## rhombohedral Ag₆PtF₁₂ (112̄0) surface [R3̄], Ag termination above F, F, Ag and 2 F
r²SCAN results
outer atoms move out from slab middle (Ag): -1.11 Å

## triclinic TlRe₃Se₄Cl₂ [P1̄]
r2SCAN+rVV10 with HSE06 band edges results
p type limit above valence band: -0.19 eV
n type limit below conduction band: 0.42 eV

## PaC2 [I4/mmm], (101) surface, ending in half a plane of Pa over C
r²SCAN results
surface energy: 2.32 J/m2

## rhombohedral SrGe₇P₁₂ (112̄0) surface [R3̄], half a plane of SrGe termination above P, from the bulk band edges
r²SCAN results
ionization energy: 4.81 eV

## 4H-SiC, vacancy-mediated O diffusion on the C sublattice, 2+ charge state
r²SCAN results
remark: this method missed its lab check
migration barrier (within the (0 0 1) plane): 4.14 eV

## TmOI [P4/nmm], interstitial H
r2SCAN+rVV10 with HSE06 band edges results
remark: 4f levels left out
transition level above valence band (+1/-1): 2.12 eV
transition level below conduction band (+1/-1): 2.15 eV

## orthorhombic Mg₃MoN₃ [Cmcm]
r²SCAN results
volume: 11.9 Å³/atom

## trigonal Ra₂SrSe₃ [P3̄m1], Li(Sr) defect
r2SCAN+rVV10 with HSE06 band edges results
remark: further charges may be stable
emission width at 300 K (electron capture at charge 0): 0.39 eV

## wurtzite-stannite Cu2HgGeS4 [Pmn21], Al on Ge's site, in the growth that favours it most
r2SCAN with HSE06 band edges results
formation energy with Fermi level in mid gap: 0.43 eV

## C7H12Li2O11S [P-1], (1-10) surface, ending in Li over O and H, from the bulk band edges
HSE results
ionization energy: 5.88 eV

## tetragonal ZrCuGeAs (001) surface [P4/nmm], As termination above Zr
r²SCAN results
work function: 5.19 eV

## cubic Cu₂O [Pn3̄m], V(Cu)-V(Cu) pair
HSE results
binding energy (positive if they attract) (v_Cu(-1) + v_Cu(-1) → v_Cu–v_Cu(-2)): -0.40 eV